DFT results

crystal & symmetry & case & functional & remark & result \\
\hline
hydroxylated α-Al2O3(0001) with 15.3 bridging OH per nm² & - & reaction O-H* + (O)2SiH(NMe2)* → (O)3SiH* + HNMe2 (later ligand exchange; following O-H* + SiH(NMe2)3 → O-SiH(NMe2)2* + HNMe2 and then O-H* + O-SiH(NMe2)2* → (O)2SiH(NMe2)* + HNMe2; the grafted Si is bonded to two O of the surface), simulation box cross-sectional area: 1.37 nm2 & RPBE//r2SCAN+rVV10 & r2SCAN+rVV10 missed its lab check on barriers; a higher saddle may lie on the way & activation energy Ea 0.76 eV \\
clean Ge(100)-p(2×2) surface with asymmetric dimers & - & surface Ge atom (bonded to 3 Ge, and to C of the adsorbate; 0.5 Å below the adsorbate-free surface's top heavy atom) beside intact adsorbed Pt(MeCp)Me3, surface concentration Γ = 0.78 nm⁻² & r2SCAN+rVV10 & partly dissociated, with a bond stretched by over 18%; at best metastable, as a reacted form is lower & shortest Ge–Ge bond length 2.44 Å; longest Ge–Ge bond length 2.50 Å; Ge–C(ads) bond length 2.07 Å \\
cubic ordered In0.25Al0.75As & P-43m, #215 & Al-site Pd, chemically ordered alloy & DD-RSH-CAM & less sure for a partly filled d or f shell & trap level Et − Ev (1+/0) 0.47 eV; trap depth Ec − Et (1+/0) 1.79 eV; trap level Et − Ev (0/1-) 0.84 eV; trap depth Ec − Et (0/1-) 1.42 eV; trap level Et − Ev (1-/2-) 1.57 eV; trap depth Ec − Et (1-/2-) 0.69 eV \\
Mg solute at the Σ5(210)[001] STGB in fcc Al & - & substituted for Al where the boundary is most open, one solute atom per 0.89 nm² of grain boundary & r²SCAN & this method missed its lab check & impurity segregation energy with respect to the substitutional position in bulk Al (negative = attractive) -0.41 eV \\